Computed values

With HSE06 hybrid DFT, we obtain for HfSc$_{2}$B$_{6}$ in P6/mmm, hexagonal an elastic stiffness c33 of 432.1 GPa, an elastic stiffness c44 of 230.8 GPa, a polycrystalline Poisson's ratio ν (Hill average) of 0.111, a longitudinal acoustic velocity (polycrystalline average) of 9.243 km/s, a transverse elastic wave velocity in the polycrystal of 6.114 km/s and a Debye characteristic temperature from elastic data of 927.3 K.
Calculations on SrPtO$_{3}$ in P6$_{3}$22, hexagonal with DFT (PBEsol) yield an elastic stiffness c33 of 304.4 GPa, an elastic stiffness c44 of 45.70 GPa, a largest normal-mode wavenumber at the simulation cell's Brillouin-zone center of 624.1 cm⁻¹, a polycrystalline Poisson's ratio ν (Hill average) of 0.312, a longitudinal acoustic velocity (polycrystalline average) of 4.623 km/s and a transverse elastic wave velocity in the polycrystal of 2.417 km/s.